In7GaP8 (F-43m), (311)-oriented surface
functional: r²SCAN+rVV10
surface energy σ: 1.0 J/m2

ZrMoN2 (P63/mmc), (10-11)-oriented surface
functional: r2SCAN
surface energy σ: 1.4 J/m2

ScAgSn (P-62m), (11-20)-oriented surface
functional: r2SCAN
surface energy σ: 1.2 J/m2

W2OsB2 (Pnnm), (221) surface
functional: r2SCAN
surface energy σ: 2.5 J/m2

Ag2GaAlO4 (P2/m), (100)-oriented surface
functional: r2SCAN
surface energy σ: 0.9 J/m2

SrZnBi2 (I4/mmm), (100) surface
functional: r²SCAN+rVV10
surface energy σ: 0.6 J/m2

Fe13Ir3 (P4/mmm), (210)-oriented surface
functional: r2SCAN
surface energy σ: 2.7 J/m2

Hf7TiSn8O32 (Fmmm), (010) surface
functional: r2SCAN
surface energy σ: 1.2 J/m2